Calculated properties

Compound & Symmetry & Case & Functional & Remark & Result \\
\hline
reaction Cu(acac)* + H* → Cu* + Hacac* on Al-terminated θ-CuAl2(001) & - & Hacac: acetylacetone (enol), acac: acetylacetonate & harmonic transition-state theory on optB88-vdW//rev-vdW-DF2 & the same calculation in rev-vdW-DF2 missed its lab check on barriers; the surface itself rearranges & log10 of the site-normalized forward rate constant in s⁻¹ at unit coverages, 200 °C -2.6; log10 of the site-normalized forward rate constant in s⁻¹ at unit coverages, 300 °C 0.2; log10 of the site-normalized forward rate constant in s⁻¹ at unit coverages, 400 °C 2.1; lg(k_rev/s⁻¹) at 300 °C, site-normalised, unit coverages 8.5 \\
perovskite SrTiO3 with 4 Ba for Sr in 8 formula units & - & one quasi-random cell, stress-free, space group Cc, pseudocubic axes a ≤ b ≤ c & DFT-LDA & not checked against measurements & cell parameter a 3.898 Å; b lattice parameter 3.898 Å; lattice constant c 3.907 Å; formula-unit volume 59.37 Å³; average cation–anion–cation bond angle between linked octahedra 175.9 degrees \\
CuInP2S6-type monolayer of CuInP2Se6 in its polar form & - & the polar form is taken with its dipole pointing up, in an applied vertical field D/ε0, positive upward, atoms held fixed & HSE06 on r²SCAN+rVV10 geometries & not checked against measurements & calculated band gap under an applied electric field of -2 V/nm 2.051 eV; calculated band gap under an applied electric field of 0 V/nm 2.050 eV; calculated band gap under an applied electric field of 2 V/nm 2.041 eV \\
gas-phase dissociation SnCl(OMe) → Sn(OMe) + Cl & - & - & PBE0-D3(BJ)//ωB97X-D3(BJ) & not checked against measurements & D_0 4.16 eV \\
gas-phase ion-pair formation e⁻ + Zr(OMe)4(NH3) → Zr(OMe)3(NH3)⁺ + OCH3⁻ + e⁻ & - & - & B2GP-PLYP-D3(BJ)//ωB97X-D3(BJ) & not checked against measurements & minimum energy thermochemically required for the reaction at 0 K 7.61 eV \\
gas-phase dissociative electron attachment e⁻ + Cu(allyl) → Cu⁻ + allyl & - & - & r²SCAN-D4//ωB97X-D3(BJ) & not checked against measurements & minimum energy thermochemically required for the reaction at 0 K 0.55 eV \\
amorphous InGaZnO4 cooled from the melt at 270 K/ps & - & O atom (bonded to 2 In and 1 Ga; 3.04 Å from the defect) at interstitial H (charge +1; as a hydroxyl; nearest metals In at 2.6 Å, In at 2.7 Å, In at 2.8 Å, Ga at 2.8 Å and Zn at 2.9 Å) & LAK on r²SCAN geometries & such values missed their lab check; a learned potential made the glass; includes a lasting rearrangement of the glass & ¹⁷O C_Q 4.66 MHz \\
B20 CoSi & P213 & - & DFT (r2SCAN) & not checked against measurements & (ħω_p)² 0.601 eV² \\
gaseous Ca(tmeda)(C2H12B2N)2 (C2H12B2N has SMILES [BH3-][N+]([BH3-])(C)C) & - & from the crystal with space group P21/c, 4 formula units per primitive cell & rev-vdW-DF2 & - & molecular dipole moment 5.48 D; mean Ca–N bond distance 2.619 Å; mean Ca–B bond distance 2.750 Å \\
H-covered Ru(0001) (θ = 1 ML, fcc sites) & - & Co atom (in C3H2CoNO4; bonded to H, 3 C and N, and to Ru of the surface) of reacted Co(CO)3(NO) (turned into C3HCoNO4 (with H from the slab, on H and Ru)), adsorption density 0.99 nm⁻² & r²SCAN ΔSCF on r²SCAN+rVV10 geometries & not checked against measurements; other products may be lower; less sure for a transition metal in a compound & EB(Co 2p3/2) + φ(adsorbate-free surface) − EB(Co 2p3/2 of gaseous Co(CO)3(NO), site bonded to N and 3 C) -2.65 eV; initial-state part of the Co 2p3/2 shift (relative to Co bonded to N and 3 C in gaseous Co(CO)3(NO), after adding the adsorbate-free surface's work function) 0.05 eV; final-state (screening) part of the Co 2p3/2 shift (relative to Co bonded to N and 3 C in gaseous Co(CO)3(NO), after adding the adsorbate-free surface's work function) -2.70 eV \\
diamond cubic Si & Fd-3m & N on Si's site, charge +1, Td symmetry, atom: the defect's N, with 4 Si as neighbours & HSE06 at r²SCAN's lattice & - & highest single-atom vibrational wavenumber in a 64-site cell with one k-point and all other atoms frozen 441 cm-1 \\
wurtzite Al0.67Sc0.33N with Zn on 8.33% of the cation sites and Hf on 8.33% of the cation sites & - & stress-free, one quasi-random Al24Sc16Hf4Zn4N48 cell, single domain & DFT (r2SCAN) & the same calculation in r2SCAN+rVV10 missed its lab check; uncertain, as one strain is very soft; functionals disagree widely & piezoelectric coefficient d33 39.7 pm/V \\
amorphous gallium zinc oxide with an atomic Ga:Zn ratio of 1:1 & - & Zn atom (with a share of the trapped electrons; neighbours O at 1.95, 2.06 and 2.08 Å; nearest metal Zn at 2.41 Å; 2.5 Å from the defect) at interstitial H (charge -1; as a hydroxyl; nearest metals Ga at 2.5 Å, Ga at 2.5 Å, Zn at 2.5 Å, Zn at 2.6 Å and Zn at 2.8 Å) & DFT (r2SCAN) & a learned potential made the glass; metals trap two of the electrons, and in HSE06 such forms are almost never as stable as charge +1 & increase in s-electron count within the atomic sphere relative to the same atom without the defect 0.11 \\
Ir in place of one Sc atom 4.9 Å below the Al/Sc-terminated Al3Sc(111) surface & - & - & rev-vdW-DF2 & - & Ir z-coordinate relative to the top atoms of the clean slab (positive towards vacuum) -4.49 Å; off-center displacement of Ir 0.71 Å; nearest-neighbor Ir–Al distance 2.51 Å; AIM atomic charge q_Ir -3.21 e; maximum displacement of the host atoms 0.19 Å \\
amorphous InGaZnO_x (In/Ga/Zn molar ratio 5/1/6) & - & O atom (bonded to 4 In; 2.99 Å from the defect) at an O vacancy (charge +2; the missing O was bonded to 3 In; nearest metals In at 2.3 Å, In at 2.5 Å, In at 3.0 Å, In at 3.2 Å and In at 3.3 Å) & HSE06 on r²SCAN geometries & such values missed their lab check; a learned potential made the glass; includes a lasting rearrangement of the glass & ¹⁷O C_Q 2.25 MHz \\
Mo(NH2)F4 on Mo/N-terminated β-Mo2N(001) & - & - & rev-vdW-DF2 & - & total net Bader charge summed over the adsorbate atoms -1.31 e; ΔWF on adsorption, 1.08 nm² per adsorbate 0.90 eV; highest harmonic vibrational frequency of the adsorbate 3412 cm-1 \\